First-principles data

compound; case; functional; remark; core-level Ru 3d5/2 binding energy (from the Fermi level, calibrated to one measured line) [eV]; core-level Ru 3d5/2 binding-energy shift (relative to the substrate's own line) [eV]
Ru(0001)-(2×2) with 0.25 ML of O in hcp sites; "surface Ru atom (bonded to H, O and 9 Ru; 1.1 Å below the adsorbate-free surface's top heavy atom) beside the adsorbed product of the step RuCp2 → C10H9Ru* + H* (RuCp2 dissociates at a C-H bond of a ring), surface coverage 0.99 nm⁻²"; PBEsol ΔSCF on r²SCAN+rVV10 geometries; "its lab check passed, but had no case like this; the product may have lower forms"; 279.97; -0.02